DFT results

[PBEsol] ordered Hf0.75Zr0.25O2 (P-42m), neutral Hf self-interstitial, 24-atom supercell, elemental reference states: E_form = 4.16 eV
[MACE-MPA-0+D3(BJ) (machine-learned potential)] Cd2HgZn3S6 (P3m1), neutral Hg-on-Zn antisite (site 2 of 3), 36-atom supercell, elemental reference states: E_form = 1.21 eV
[PET-OMAD-S (machine-learned potential)] Zr5Pb3 (P63/mcm), neutral Pb vacancy, 32-atom host supercell, Pb-rich regime: E_form = 2.83 eV
[r²SCAN] La6Bi2AsTe3 (P-1), neutral La vacancy (next to 1 As, 2 Bi and 3 Te), 36-atom supercell, elemental reference states: E_form = 2.75 eV
[HSE06] In4Al4As5Sb3 (Cm), neutral Al-on-As antisite (site 3 of 5), 32-atom cell, from the pure elements (remark: doubtful: it includes the strain energy of another functional's geometry): E_form = 2.36 eV
[MACE-MPA-0 (machine-learned potential)] Sc2GaAl3N6 (P3m1), neutral N vacancy (site 6 of 6), 48-atom supercell, elemental reference states: E_form = 3.86 eV
[AM05] CaAuCuGe2 (I-4m2), neutral Cu vacancy, 25-atom cell, from the pure elements (remark: doubtful: it includes the strain energy of another functional's geometry): E_form = 0.72 eV
[HSE06] Cd2HgZnTe4 (Pmm2), neutral Cd vacancy, 32-atom cell, from the pure elements (remark: doubtful: it includes the strain energy of another functional's geometry): E_form = 2.93 eV